With HSE06, we obtain for the sodium plutonium oxide Na3PuO4 (space group Fmmm) ((001) in-plane biaxial strain of +2.4%) a net magnetic moment μ of 0.38 μB/atom.

With HSE06, we obtain for the cesium osmium fluoride CsOsF6 (space group R-3m) a net magnetic moment μ of 0.38 μB/atom.

Calculations on the iron aluminum tin carbide Fe6AlSnC2 (space group Fm-3m) with HISS yield a net magnetic moment μ of 1.30 μB/atom.

With PBEsol, we obtain for Ni3Pd2PtMnFe (space group Pm) (P = 1.5 GPa) a net magnetic moment μ of 1.17 μB/atom.